Calculated properties

| Compound | System | Functional | Remark | Energy of the transition state less that on the clean surface, both relative to the gas [eV] |
|---|---|---|---|---|
| surface reaction SiH(CH3)3_ads → Si(CH3)3_ads + H_ads on Ru(0001) with 5.9 × 10¹⁴ cm⁻² of preadsorbed Cl | 1.02 nm² cell | rev-vdW-DF2 | this method missed its lab check on clean surfaces' barriers; the clean surface's value is doubtful; it binds differently on the clean surface | -0.18 |
| Rh(hfac)(CO)2* → Rh(hfac)(CO)* + CO* on Rh(211) with 5.6 Al atoms nm⁻² preadsorbed | 1.78 nm² cell, hfac: hexafluoroacetylacetonate | r2SCAN+rVV10//rev-vdW-DF2 | the same calculation in rev-vdW-DF2 missed its lab check on clean surfaces' barriers; the slab's lower magnetic state isn't used; it binds differently on the clean surface | -1.28 |
| the reaction MoCl4* + Al* → MoCl3* + AlCl* on Mo(110) precovered with 14.3 Al per nm² | 1.12 nm² cell | RPBE//rev-vdW-DF2 | the clean surface's value is doubtful; the barrier may be too low, as DFT didn't follow the whole path | 1.93 |
| reaction SiH3CH3* → SiH2CH3* + H* on Si-terminated C54-TiSi2(111) precovered with 3.9 (Cp) per nm² | 1.82 nm² cell | rev-vdW-DF2 | this method missed its lab check on clean surfaces' barriers; the layer has a lower arrangement that the search missed; it binds differently on the clean surface; the clean surface's cell may differ in width; the clean surface's value is doubtful | 0.92 |
| reaction Ir(cod)(Cp)* → Ir(Cp)* + cod* on Ir(111) precovered with 1.2 (Cp) per nm² | 1.61 nm² cell, cod: 1,5-cyclooctadiene | optB88-vdW//rev-vdW-DF2 | the same calculation in rev-vdW-DF2 missed its lab check on clean surfaces' barriers; a stray imaginary mode, so a lower structure may lie near; DFT didn't follow the whole path; it binds differently on the clean surface; the clean surface's value is doubtful | 0.50 |
| decomposition of Ni(CH2CHCH2)2* to Ni(CH2CHCH2)(CH2CHCH)* + H* over Al/Ni-terminated NiAl(110) in the presence of coadsorbed C2H5 (5.3 nm⁻²) | 0.94 nm² cell | RPBE//rev-vdW-DF2 | the layer has a lower arrangement that the search missed; the layer rearranges into a higher form than its reference, and a lower one may exist; it binds differently on the clean surface | 2.58 |
| the reaction SiH2Cl2* → SiH2Cl* + Cl* on Ni/Si-terminated NiSi(111) precovered with 8.6 CO per nm² | 1.16 nm² cell | r2SCAN+rVV10//rev-vdW-DF2 | the same calculation in rev-vdW-DF2 missed its lab check on clean surfaces' barriers; the barrier may be too high, as the path starts above the reactants' lowest state; the layer rearranges into a higher form than its reference, and a lower one may exist; the clean surface's value is doubtful; it binds differently on the clean surface | 2.79 |